{"compound": "SrH2S2", "space_group": "P-3m1", "method": "LDA", "bulk modulus [GPa]": 21}
{"compound": "HfRhPb", "space_group": "Pnma", "method": "MACE-MPA-0 (machine-learned potential)", "atomic volume [A^3/atom]": 21}
{"compound": "C2H6O6", "space_group": "P21/c", "system": "at a pressure of 6 GPa", "method": "LDA", "calculated energy gap [eV]": 3.6}
{"compound": "SnTaPt2Se8", "space_group": "P2/m", "method": "rVV10", "bulk modulus [GPa]": 39}